DFT results

InSnSb [F-43m] by PBEsol+D3 => min. optical phonon freq. at Γ (imag. as negative) 71.82 cm^-1
CsY₂TlSe₄ [#187], uniaxial [0001] strain of +0.5% by PBEsol => calculated minimum direct energy gap 2.168 eV